Calculated properties

Compound & Case & Theory & Remark & Result \\
\hline
a-SiO2 with 4.1 OH/nm² & etch step (*O)Si(OH)3 + H2O(g) → *OH + Si(OH)4(g) (H2O breaking the last Si-O back bond; once the site has reacted with 1 H2O), starting geometry around one Si atom: Si-O bonds of 1.61, 1.62, 1.63 and 1.64 Å, in a cell of 1.45 nm² & r2SCAN+rVV10 & this method missed its lab check on barriers; a higher saddle may lie on the way; one patch of a glass that a learned potential made; one site of one small amorphous model; the surface is metastable, as it has a lower form & activation barrier relative to the adsorbed state 1.62 eV; TS energy relative to separated reactants 0.83 eV; E_TS − E_products(ads) 1.27 eV; overall barrier including desorption (largest rise from any state to a later one) 1.67 eV \\
adsorbate-free Si(100) with p(2×2) dimer buckling & reaction PH3 → PH2* + H*, simulation cell cross-section 1.18 nm² & r2SCAN+rVV10 & this method missed its lab check on barriers; a lower path may exist & activation energy from the adsorbed state 0.42 eV; TS energy relative to separated reactants -0.87 eV \\
β-Si3N4(0001) with 6.0 NH2 and 6.0 NH per nm² & etch step (*N)2(*NH)SiF + CH2F2(g) → (*N)2SiF2 + *NH(CH2F) (CH2F2 breaking the Si-N back bond (to *NH)), 1.50 nm² cell & RPBE//r2SCAN+rVV10 & r2SCAN+rVV10 missed its lab check on barriers & activation barrier relative to the adsorbed state 4.67 eV; TS energy relative to separated reactants 4.70 eV; E_a,overall (largest rise from any state to a later one) 4.70 eV \\
(100) surface of β-ZrF4 & ligand transfer F* + SiHCl(CH3)2 → Cl* + SiHF(CH3)2, which hands Cl to a top Zr atom (originally bonded to 6 F), 1.54 nm^2 surface supercell & ωB97M-V//r2SCAN+rVV10 & r2SCAN+rVV10 missed its lab check on barriers & activation barrier relative to the adsorbed state 0.90 eV; TS energy relative to separated reactants -0.07 eV; E_TS − E_products(ads) 0.91 eV; overall barrier including desorption (largest rise from any state to a later one) 0.90 eV \\
model native oxide of Cu: Cu2O(100), bridging OH coverage 5.6 per nm² & reaction C2H3O2* + H2 → AcOH + H* at a full inhibitor layer of acetic acid (bound by AcOH + OH* → C2H3O2* + H2O; 5.6 per nm²), simulation cell cross-section 1.43 nm² & HSE06-D3(BJ)//r2SCAN+rVV10 & r2SCAN+rVV10 missed its lab check on layers' densities and losses; a lower path may exist; the reference surface relaxed to a lower form & activation energy from the adsorbed state 0.78 eV; TS energy relative to separated reactants 0.74 eV \\
clean Si0.5Ge0.5(001)-(2×1) strained to Si (−2.0%) & reaction SiH2Cl2(g) → SiHCl2* + H* (dissociative adsorption; SiHCl2 goes to the Si atom and H to the Ge atom) at the two atoms of one dimer (bare Si and bare Ge), periodic surface cell, 2.36 nm² & r2SCAN+rVV10 & this method missed its lab check on barriers; one random arrangement of the alloy & activation barrier relative to the adsorbed state 0.47 eV; transition state energy with respect to the isolated reactants -0.02 eV; reverse reaction barrier 2.01 eV; E_a,overall (largest energy increase from any state to a later one) 0.47 eV \\
hydroxylated monoclinic ZrO2(-111), with 4.5 bridging OH per nm² & reaction OH* + aniline → NHPh* + H2O (surface group's replacement), 1.33 nm² cell & HSE06-D3(BJ)//r2SCAN+rVV10 & not checked against measurements; the barrier may be largely the molecule's release from another site; the product isn't quite the equation's & activation barrier relative to the adsorbed state 0.19 eV; transition state energy with respect to the isolated reactants -1.37 eV; barrier for the back reaction of the adsorbed products 0.03 eV; overall energy barrier including desorption (largest rise from any state to a later one) 1.38 eV \\
AlN(0001), with NH2 on three in four of the top Al atoms and NH3 on the rest & reaction N-H* + RuO4 → N-RuO3(OH)*, 1.00 nm² cell & rev-vdW-DF2//r2SCAN+rVV10 & r2SCAN+rVV10 missed its lab check on barriers; the polar slab has an unscreened field & activation energy from the adsorbed state 2.09 eV; TS energy relative to separated reactants 1.70 eV \\
fluorinated monoclinic HfO2(-111), with 18.3 F per nm² & ligand transfer F* + HCl → Cl* + HF, which hands Cl to a top Hf atom (originally bonded to 5 F and 3 O), 1.31 nm² cell & RPBE//r2SCAN+rVV10 & r2SCAN+rVV10 missed its lab check on barriers; no saddle was found; the ligand ends on another atom; the starting site has a lower form; the surface is metastable, as it has a lower form & activation barrier relative to the adsorbed state 0.39 eV \\
model of the native oxide film on cobalt, wurtzite CoO(0001) with bridging OH at a surface density of 5.7 nm⁻² & reaction C6H6N* + H2O → aniline + OH* at a full inhibitor layer of aniline (bound by aniline + OH* → C6H6N* + H2O; 3.6 per nm²), simulation cell cross-section 1.40 nm² & rev-vdW-DF2//r2SCAN+rVV10 & r2SCAN+rVV10 missed its lab check on layers' densities and losses; includes a rearrangement of the surface; this method nearly closes the oxide's gap & activation energy from the adsorbed state 0.25 eV \\
bare Mo(110) & reaction [C6H12BO2]* + MoCl5 → Cl* + [C6H12BO2]MoCl4* at a full inhibitor layer of pinacolborane (bound by HBpin → BC6H12O2* + ½ H2; 2.6 per nm²), 1.54 nm² cell & r2SCAN+rVV10 & not checked against measurements; from a constrained structure, not a true saddle; the adsorbed precursor is ionized, so this holds only at about one per cell & activation energy from the adsorbed state 3.55 eV \\
F-covered W(110) (0.9 F atoms per nm² on the terrace) & etch step *WF + *F → WF2(g) (the W is an adatom, and takes F from the terrace), 1.13 nm^2 surface supercell & r2SCAN+rVV10 & not checked against measurements & E_act 0.57 eV; E_TS − E_products(ads) 0.80 eV; overall barrier including desorption (largest rise from any state to a later one) 6.52 eV \\
bare alpha-Al2O3(0001) & ligand transfer O* + NbF5 → O-NbF4* + F*, which hands F to a top Al atom (originally bonded to 3 O), 1.37 nm^2 surface supercell & r2SCAN+rVV10 & not checked against measurements; a higher saddle may lie on the way & activation barrier relative to the adsorbed state 0.13 eV; TS energy relative to separated reactants -4.44 eV; E_a,rev 0.12 eV; E_a,overall (largest rise from any state to a later one) 0.13 eV \\
hydroxylated anatase TiO2(001), with 4.7 terminal OH per nm² & etch step HF(g) → F (on 1 Ti) + H (on 1 O) (HF splitting its H-F bond, starting over Ti and O), 1.28 nm² cell & HSE06-D3(BJ)//r2SCAN+rVV10 & not checked against measurements & activation barrier relative to the adsorbed state 0.19 eV; TS energy relative to separated reactants -0.12 eV; E_a,rev 0.35 eV \\
otherwise H-covered 4H-SiC(0001) with bilayer steps & reaction C2H4(g) → C2H4* (addition to dangling bonds; one C atom bonds to each site) at two neighbouring atoms of a step's edge (bare C and bare C), 2.62 nm² cell & HSE06-D3(BJ)//r2SCAN+rVV10 & r2SCAN+rVV10 missed its lab check on barriers; a spin crossing wasn't calculated; a structure isn't fully relaxed; its electronic state is in doubt & activation barrier relative to the adsorbed state 0.31 eV; transition state energy with respect to the isolated reactants 0.00 eV; reverse reaction barrier 3.48 eV; E_a,overall (largest energy increase from any state to a later one) 0.31 eV \\
bare c(4×4)β-reconstructed GaAs(001) surface & reaction PH3(g) → PH2* + H* (dissociative adsorption) at the two atoms of one dimer (bare As and bare As), mid-block dimer, 1.28 nm² periodic cell & r2SCAN+rVV10 & this method missed its lab check on barriers & activation barrier relative to the adsorbed state 1.93 eV; transition state energy with respect to the isolated reactants 1.66 eV; E_a,overall (largest energy increase from any state to a later one) 1.93 eV \\
pristine TiC(100) surface & etch step NF3(g) → F (on 1 Ti) + NF2 (on 1 Ti) (NF3 breaking its N-F bond), 1.21 nm^2 surface supercell & r2SCAN+rVV10 & not checked against measurements; a structure isn't fully relaxed; the path was followed in a higher electronic state & activation barrier relative to the adsorbed state 0.24 eV; TS energy relative to separated reactants -0.18 eV; E_a,rev 1.95 eV; E_a,overall (largest rise from any state to a later one) 0.24 eV \\
native oxide of tungsten, modeled as amorphous WO3 with 4.1 OH per nm² & reaction C3H9Si* + H2 → C3H10Si + H* at a full inhibitor layer of (dimethylamino)trimethylsilane (bound by SiMe3(NMe2) + H* → SiC3H9* + C2H7N; 2.7 per nm²), simulation cell cross-section 1.46 nm² & rev-vdW-DF2//r2SCAN+rVV10 & r2SCAN+rVV10 missed its lab check on layers' densities and losses; a higher saddle may lie on the way; one patch of a glass that a learned potential made & activation energy from the adsorbed state 2.23 eV; TS energy relative to separated reactants 2.15 eV \\
hydrogen-terminated Ge(110) surface & reaction H* + H* → H2(g) (recombinative desorption) at two bonded surface atoms (Ge-H and Ge-H), periodic surface cell, 1.36 nm² & HSE06-D3(BJ)//r2SCAN+rVV10 & r2SCAN+rVV10 missed its lab check on barriers & E_act 2.52 eV; barrier for the back reaction of the adsorbed products 1.19 eV \\